DFT results

Within r2SCAN+rVV10, the (001) surface of CaCoF4 (I41/a) (8.2 Å film) is found to have a highest spin magnetic moment among all atomic sites of 2.631 μB. Within DFT-PBEsol, the In$_4$PAs$_3$(11-20) surface (R-3m, #166) (7.9 Å film) is found to have a computed energy band gap of 0.00 eV. A neutral Ca interstitial in Ba5Ca (P4/mmm) (24-atom cell) was studied in r2SCAN+SOC, where its D(E) averaged from about 0.4 eV below to about 0.4 eV above E$_F$ equals 1.436 states/eV per atom. the praseodymium cuprate(100) surface (I4/mmm, #139) (5.9 Å film) was studied in DFT-PBEsol, where its net magnetic moment μ equals 0.48 μB per atom. Within hybrid DFT (HSE06), ZrTa$_2$Ir$_2$Ga$_2$ (R-3m, #166) is found to have a D(E) averaged from about 0.2 eV below to about 0.2 eV above E$_F$ of 0.164 states/eV per atom. Li2NiO3 (C2/m) was studied in hybrid DFT (HSE06), where its computed minimum direct energy gap equals 3.201 eV. InBN$_2$ (I-42d, #122) was studied in DFT-PBEsol, where its V/N equals 9.5 Å3/atom. Within HISS, the (100) surface of V8N (P42/mnm) (17.2 Å film) is found to have a computed energy band gap of 0.00 eV. The (101) surface of Fr2PoCl4Br2 (I4/mmm) (12.4 Å film) was studied in hybrid DFT (HSE06), where its IP equals 6.94 eV. Within MS0, the Y$_3$MnAl$_3$Ge$_2$(10-10) surface (P-62m, #189) (17.9 Å film) (remark: not the ground state) is found to have a net magnetic moment μ of 0.30 μB per atom. Within DFT (LDA), the NaRuPb$_2$O$_6$(001) surface (P2$_1$/c, #14) (16.1 Å film) (remark: doubtful) is found to have an E$_{vac}$ − E$_F$ of 4.41 eV. Within LDA (VWN), the point defect Ir$_\text{Hf}$ in Co$_2$HfSi$_2$ (I4/mmm, #139) (1 in 5) is found to have a D(E) averaged from about 0.4 eV below to about 0.4 eV above E$_F$ of 0.582 states/eV per atom. Within hybrid DFT (HSE06), the FrLuSe$_2$(11-20) surface (R-3m, #166) (10.3 Å film) is found to have an electron affinity of 1.85 eV. the W$_5$Ag(010) surface (Cmmm, #65) (13.9 Å film) was studied in HISS, where its computed energy band gap equals 0.00 eV. A neutral Zn vacancy (site 2 of 3) in Mg2CdZn3Te6 (P1) (24-atom cell) was studied in hybrid DFT (HSE06), where its computed largest energy gap near the Fermi level equals 1.713 eV, its computed highest occupied to lowest unoccupied eigenvalue gap equals 0.000 eV, its total spin moment per cell equals 2 μB and its highest spin magnetic moment among all atomic sites equals 0.326 μB. The neutral point defect C$_\text{i}$ in Fe$_6$GeSi (P4/mmm, #123) (32-atom cell) was studied in SCAN+rVV10, where its D(E) averaged from about 0.4 eV below to about 0.4 eV above E$_F$ equals 0.602 states/eV per atom, its spin polarization P close to the Fermi level equals -17.94 %, its total spin moment per cell equals 53.59 μB and its highest spin magnetic moment among all atomic sites equals 2.485 μB. Within PET-OMAD-S (machine-learned potential), Mg$_4$La$_2$PtCu (Amm2, #38) is found to have a bulk modulus B of 54 GPa. The neutral point defect Al$_\text{Ti}$ in TiAl$_3$N$_4$ (I4/mmm, #139) (40-atom cell) was studied in DFT (LDA), where its D(E) averaged from about 0.4 eV below to about 0.4 eV above E$_F$ equals 0.238 states/eV per atom. The neutral point defect Mg$_\text{Ca}$ in CaMgAu$_2$ (P4/mmm, #123) (32-atom cell, from the pure elements) was studied in r2SCAN+SOC, where its E$_{form}$ equals 0.66 eV. NbAuSe$_2$ (P6$_3$/mmc, #194) was studied in PET-OMAD-S (machine-learned potential), where its c$_{44}$ equals 16.53 GPa, its Poisson's ratio (Voigt–Reuss–Hill average) equals 0.346, its polycrystalline P-wave velocity equals 3.838 km/s, its polycrystalline transverse sound velocity equals 1.861 km/s and its Debye temperature from elastic constants equals 227.3 K. Co substituting for Fe in Mn3FeAl4 (P4/mmm) (1 in 4) was studied in DFT-PBEsol, where its a equals 2.797 Å, its unit-cell edge length c equals 12.56 Å, its avg. dopant–NN distance (8 neighbors) equals 2.429 Å and its change in cell volume per atom equals 0.580 %. the TiPtGa(11-20) surface (P6$_3$/mmc, #194) (4.4 Å film) was studied in DFT (LDA) (remark: doubtful: it includes the strain energy of another functional's geometry), where its specific surface energy equals 1.96 J m⁻². Within DFT-PBEsol, Ba$_5$RhAu$_2$ (Pbam, #55) is found to have a V/N of 35.0 Å3/atom. The point defect Ga$_\text{Ge}$ (site 1 of 3) in Ge$_5$Si$_7$ (P2, #3) (1 in 10) was studied in PET-OMat-S (machine-learned potential), where its substitution energy equals 0.30 eV. Within DFT (r2SCAN), the point defect Co$_\text{Ru}$ in RuIr$_3$ (I4/mmm, #139) (1 in 8) is found to have an a of 3.821 Å, a unit-cell edge length c of 7.646 Å, an avg. dopant–NN distance (12 neighbors) of 2.701 Å and a change in cell volume per atom of -0.414 %. Within DFT (r2SCAN), the Hf$_3$NbCN$_2$(010) surface (Imm2, #44) (6.8 Å film) is found to have a specific surface energy of 1.57 J m⁻². the yttrium(III) selenide(001) surface (Fddd, #70) (18.1 Å film) was studied in hybrid DFT (HSE06), where its computed energy band gap equals 2.31 eV. Within BLYP, Mg$_3$RhAg$_2$ (P-3m1, #164) (remark: doubtful: it includes the strain energy of another functional's geometry) is found to have a heat of formation of -0.39 eV atom⁻¹. Ta2V6Pd (Immm) was studied in DFT-PBEsol, where its D(E) averaged from about 0.4 eV below to about 0.4 eV above E$_F$ equals 1.016 states/eV per atom and its energy of mixing ΔE$_{mix}$ (reference states: Ta$_8$Pd and V$_8$Pd, both in space group I4/mmm) equals 16.62 meV atom⁻¹. Within DFT-PBEsol, Ta2Ru3Si2 (R3m) is found to have a computed largest energy gap near the Fermi level of 0.262 eV and a computed highest occupied to lowest unoccupied eigenvalue gap of 0.262 eV. Within r2SCAN+D4, the point defect O$_\text{F}$ in LiBiF$_4$ (I4$_1$/a, #88) (1 in 16) is found to have a computed largest energy gap near the Fermi level of 4.251 eV and a computed highest occupied to lowest unoccupied eigenvalue gap of 0.698 eV. Within DFT (r2SCAN), the Pd$_3$Ni$_7$(100) surface (C2/m, #12) (12.7 Å film) is found to have a computed energy band gap of 0.00 eV.